NbIrGe in Pnma, +1.5% biaxial strain in the (001) plane by MACE-MPA-0 (machine-learned potential) → strain energy per atom 6.481 meV per atom, mean in-plane stress σ_∥ (positive = tensile) 4.266 GPa